Computed values

hybrid DFT (HSE06) gives missing O atom with H added, near the boundary of amorphous ZrO₂ on amorphous Al₂O₃ (0.1 Å deep in a-Al₂O₃, measured from interface 1) (remark: one site in one model; the glass itself may hold the carrier; includes a wider rearrangement of the stack; this method missed its lab check) a thermodynamic transition level ε(0/-1) relative to the valence band maximum of amorphous ZrO₂ of 4.62 eV.